First-principles data

Compound; Case; Functional; Remark; Result
pristine (10-10) facet of hexagonal wurtzite ZnO; etch step Cl2(g) → Cl (on 1 O and 1 Zn) + Cl (on 2 Zn), with the surface's Zn-O formed, and Zn-O parted (Cl2 breaking its Cl-Cl bond), simulation cell of 1.34 nm²; rev-vdW-DF2//r2SCAN+rVV10; "not checked against measurements; a lower path may exist"; "Ea (from the adsorbed state) 0.25 eV; saddle-point energy relative to the separated-reactant asymptote -0.54 eV; Ea (reverse) 0.58 eV"
Cl/Si0.5Ge0.5(100)-(2×1) at a coverage of one Cl on each dimer atom; "etch step H(g) → H (on the site's neighbour Ge), with the surface's Si-Ge parted (the first reaction of H• near the Si-Ge back bond of (*Ge)2SiCl2; once the site has reacted with 1 Cl2), near the site: one Ge that starts bonded to Si at 2.37, Si at 2.39, Si at 2.42 and Ge at 2.47 Å, 1.22 nm² cell"; RPBE//r2SCAN+rVV10; "r2SCAN+rVV10 missed its lab check on barriers; another bond may react more easily; includes the strain of a crowded layer; one random arrangement of the alloy; semilocal DFT tends to lower or remove radicals' barriers; the saddle may be that of another motion"; "Ea (from the adsorbed state) 0.14 eV; saddle-point energy relative to the separated-reactant asymptote 0.25 eV; Ea (reverse) 1.26 eV; largest energy rise from any state to a later one on the reaction profile (overall barrier) 0.25 eV"
bare ZrN(100) surface; etch step CHF3(g) → CHF2 (on 2 Zr) + F (on 1 Zr) (CHF3 breaking its C-F bond), surface area of 1.36 nm² per cell; RPBE//r2SCAN+rVV10; "not checked against measurements; its electronic state is in doubt"; "Ea from the adsorbed state 0.64 eV; saddle-point energy relative to the separated reactants 0.81 eV; Eb,rev 3.18 eV; effective activation energy Ea,eff (largest uphill climb from any state to a later one) 0.81 eV"
bare (11-20)-oriented 4H-SiC; etch step CF3I(g) → CF2 (near the surface, with no covalent bond to it) + F (on 1 Si) + I (on 1 C and 1 Si) (CF3I breaking its C-I bond), surface area of 1.07 nm² per cell; HSE06-D3(BJ)//r2SCAN+rVV10; not checked against measurements; "Ea from the adsorbed state 0.46 eV; saddle-point energy relative to the separated reactants -0.70 eV; Eb,rev 0.95 eV"
(0001) face of β-Si3N4 bearing 6.0 NH2 and 6.0 NH per 100 Å²; reaction N-H* + B(OMe)3 → N-B(OMe)2* + MeOH (first ligand exchange), in-plane supercell area of 1.50 nm²; HSE06-D3(BJ)//r2SCAN+rVV10 with a ωB97M-V cluster correction; r2SCAN+rVV10 missed its lab check on barriers; "activation energy Ea measured from the adsorbed state 1.28 eV; saddle-point energy relative to the reactant asymptote 0.73 eV; Ea,rev (from adsorbed products) 0.98 eV; overall kinetic barrier (largest E_later − E_earlier over all pairs of states, counting desorption) 1.28 eV"
ZnF2(110); ligand transfer F* + GeCl4 → Cl* + GeFCl3, which hands Cl to a top Zn atom (originally bonded to 5 F), surface area of 1.65 nm² per cell; HSE06-D3(BJ)//r2SCAN+rVV10; r2SCAN+rVV10 missed its lab check on barriers; "Ea from the adsorbed state 0.54 eV; saddle-point energy relative to the separated reactants -0.25 eV; Ea,rev (from the adsorbed products) 0.27 eV"
HfF4(-111); ligand transfer F* + HCl → Cl* + HF, which hands Cl to a top Hf atom (originally bonded to 6 F), 1.78 nm² cell; HSE06-D3(BJ)//r2SCAN+rVV10; "r2SCAN+rVV10 missed its lab check on barriers; the barrier may be largely the molecule's release from another site"; "Ea from the adsorbed state 0.43 eV; saddle-point energy relative to the separated reactants 0.01 eV; Ea,rev (from the adsorbed products) 0.16 eV"
fluorinated monoclinic HfO2(-111), with 18.3 F per nm²; ligand transfer F* + SiFCl3 → Cl* + SiF2Cl2, which hands Cl to a top Hf atom (originally bonded to 5 F and 3 O), 1.31 nm² cell; ωB97M-V//r2SCAN+rVV10; "r2SCAN+rVV10 missed its lab check on barriers; the barrier may be largely the molecule's release from another site; the starting site has a lower form; the surface is metastable, as it has a lower form"; "Ea from the adsorbed state 1.13 eV; saddle-point energy relative to the separated reactants 0.50 eV; Ea,rev (from the adsorbed products) 0.72 eV"